{"compound": "WMoSe3Te", "space_group": "P3m1, #156", "system": "neutral antisite selenium on the molybdenum sublattice, 24-atom cell, from the pure elements", "method": "revPBE", "remark": "doubtful: it includes the strain energy of another functional's geometry", "formation energy E_f [eV]": 5.01}
{"compound": "Sn2S2SeTe", "space_group": "P3m1", "system": "neutral S-on-Sn antisite (next to 3 Se and 3 Te), under -0.75% of biaxial strain in the (0001) plane (on the ordered crystal's own axes), 24-atom cell, from the pure elements", "method": "optB88-vdW", "remark": "doubtful: it includes the strain energy of another functional's geometry", "formation energy E_f [eV]": 0.70}
{"compound": "diamond (C)", "system": "neutral interstitial hydrogen, 54-atom cell, from the pure elements", "method": "PW91", "remark": "doubtful: it includes the strain energy of another functional's geometry", "formation energy E_f [eV]": 5.43}
{"compound": "TaV2 Laves phase", "space_group": "Fd-3m, #227", "system": "neutral tantalum vacancy, 24-atom cell, Ta-rich", "method": "r2SCAN", "formation energy E_f [eV]": 5.79}
{"compound": "GaAl5As6", "space_group": "Pmm2, #25", "system": "neutral aluminum vacancy (site 2 of 3), 24-atom cell, from the pure elements", "method": "PBE+D3(BJ)", "remark": "doubtful: it includes the strain energy of another functional's geometry", "formation energy E_f [eV]": 3.82}
{"compound": "Ti2NbMoAl12", "space_group": "Pmmm", "system": "neutral Al-on-Ti antisite, 32-atom cell, from the pure elements", "method": "PBEsol", "formation energy E_f [eV]": 2.85}
{"compound": "L12 Cu3Ag", "space_group": "Pm-3m, #221", "system": "neutral antisite copper on the silver sublattice, 32-atom cell, Ag-rich", "method": "PBEsol", "formation energy E_f [eV]": -0.35}
{"compound": "Sn3Ge3N8", "space_group": "R3", "system": "neutral O interstitial, 28-atom cell, from the pure elements", "method": "PBE+D3", "remark": "doubtful: it includes the strain energy of another functional's geometry", "formation energy E_f [eV]": -0.32}
{"compound": "Sn2GeSTe2", "space_group": "P3m1, #156", "system": "neutral antisite tellurium on the tin sublattice (3-fold site), 24-atom cell, from the pure elements", "method": "revPBE", "remark": "doubtful: it includes the strain energy of another functional's geometry", "formation energy E_f [eV]": 1.83}
{"compound": "Co2NiSi6", "space_group": "P-3m1", "system": "neutral Co-on-Si antisite (next to 4 Co), 36-atom cell, from the pure elements", "method": "PBE", "formation energy E_f [eV]": 1.23}
{"compound": "RuRhAgAl", "space_group": "F-43m, #216", "system": "neutral antisite aluminum on the ruthenium sublattice, 32-atom cell, from the pure elements", "method": "PBE", "formation energy E_f [eV]": -1.49}
{"compound": "Hf4SSe6Te", "space_group": "Pm, #6", "system": "neutral selenium vacancy (site 2 of 6), 24-atom cell, from the pure elements", "method": "LDA", "remark": "doubtful: it includes the strain energy of another functional's geometry", "formation energy E_f [eV]": 4.10}
{"compound": "BiSb5Te9", "space_group": "P1", "system": "neutral Sb vacancy (site 5 of 5), 30-atom cell, from the pure elements", "method": "MACE-MPA-0 (machine-learned potential)", "remark": "doubtful: it includes the strain energy of another functional's geometry", "formation energy E_f [eV]": 0.89}
{"compound": "Pd6ZnHg", "space_group": "P-6m2, #187", "system": "neutral antisite zinc on the palladium sublattice (site 1 of 2), 24-atom cell, from the pure elements", "method": "LDA", "formation energy E_f [eV]": -0.94}
{"compound": "Ti3NbAl2C2", "space_group": "P3m1, #156", "system": "neutral carbon vacancy (next to 6 Ti), 32-atom cell, from the pure elements", "method": "PBEsol", "formation energy E_f [eV]": 3.07}
{"compound": "Sc2AlN3", "space_group": "Immm, #71", "system": "neutral nitrogen vacancy (site 1 of 2), 30-atom cell, from the pure elements", "method": "RPBE", "remark": "doubtful: it includes the strain energy of another functional's geometry", "formation energy E_f [eV]": 2.85}
{"compound": "Cd3Hg3Se2Te4", "space_group": "P3m1, #156", "system": "neutral mercury vacancy (site 2 of 3), 36-atom cell, from the pure elements", "method": "SevenNet-0 (machine-learned potential)", "formation energy E_f [eV]": 1.34}
{"compound": "Hf2Ti4C3N3", "space_group": "Cm, #8", "system": "neutral carbon vacancy (next to 1 Hf and 5 Ti), 36-atom cell, from the pure elements", "method": "PET-MAD-S 1.6 (machine-learned potential)", "formation energy E_f [eV]": 1.46}
{"compound": "Nb2MoN3", "space_group": "P-6m2, #187", "system": "neutral nitrogen vacancy (next to 3 Mo and 3 Nb), 24-atom cell, from the pure elements", "method": "MACE-MPA-0 (machine-learned potential)", "formation energy E_f [eV]": 2.42}
{"compound": "LaBeSbO", "space_group": "P4/nmm, #129", "system": "neutral antisite beryllium on the antimony sublattice, 32-atom cell, from the pure elements", "method": "SevenNet-0 (machine-learned potential)", "formation energy E_f [eV]": 2.82}
{"compound": "LiAg2", "space_group": "P2/m, #10", "system": "neutral lithium vacancy, 24-atom cell, Li-rich", "method": "r2SCAN", "remark": "doubtful: it includes the strain energy of another functional's geometry", "formation energy E_f [eV]": 0.92}
{"compound": "FePdSi4", "space_group": "R-3m, #166", "system": "neutral iron vacancy, 24-atom cell, from the pure elements", "method": "MACE-MPA-0 (machine-learned potential)", "remark": "doubtful: it relaxed to a cell whose proportions differ from the given one's by over 8%", "formation energy E_f [eV]": 1.79}
{"compound": "PtNiSi", "space_group": "I-4m2, #119", "system": "neutral platinum vacancy, 24-atom cell, from the pure elements", "method": "MACE-MPA-0 (machine-learned potential)", "formation energy E_f [eV]": 2.36}
{"compound": "CdAl4", "space_group": "R-3m, #166", "system": "neutral aluminum vacancy (next to 9 Al and 3 Cd), 35-atom cell, Cd-rich", "method": "optB88-vdW", "remark": "doubtful: it includes the strain energy of another functional's geometry", "formation energy E_f [eV]": 0.18}
{"compound": "TiMo3S8", "space_group": "P-6m2, #187", "system": "neutral interstitial sulfur, 36-atom cell, from the pure elements", "method": "PBE+D3(BJ)", "formation energy E_f [eV]": 1.73}
{"compound": "Ga2AlAs3", "space_group": "Imm2, #44", "system": "neutral gallium vacancy, 30-atom cell, from the pure elements", "method": "PBEsol", "formation energy E_f [eV]": 3.51}
{"compound": "CdHgSe2", "space_group": "P1, #1", "system": "neutral interstitial oxygen, 24-atom cell, from the pure elements", "method": "PBEsol", "formation energy E_f [eV]": 0.16}
{"compound": "In3Ga3As5Sb", "space_group": "P3m1, #156", "system": "neutral gallium vacancy (site 2 of 3), 36-atom cell, from the pure elements", "method": "r²SCAN+D4", "remark": "doubtful: it includes the strain energy of another functional's geometry", "formation energy E_f [eV]": 1.44}
{"compound": "MgZnSSe", "space_group": "P3m1", "system": "neutral Zn vacancy, 36-atom cell, from the pure elements", "method": "PBEsol", "formation energy E_f [eV]": 3.98}
{"compound": "SnGe3", "space_group": "P-4m2, #115", "system": "neutral germanium vacancy (next to 2 Ge and 2 Sn), 32-atom cell, Ge-rich", "method": "rev-vdW-DF2", "remark": "doubtful: it includes the strain energy of another functional's geometry", "formation energy E_f [eV]": 1.08}
{"compound": "CdZnS2", "space_group": "R3m, #160", "system": "neutral sulfur vacancy (next to 1 Cd and 3 Zn), 28-atom cell, from the pure elements", "method": "PBE", "remark": "doubtful: it includes the strain energy of another functional's geometry", "formation energy E_f [eV]": 2.94}
{"compound": "α-MoB2", "system": "neutral molybdenum vacancy, 24-atom cell, B-rich", "method": "PBEsol", "formation energy E_f [eV]": -0.61}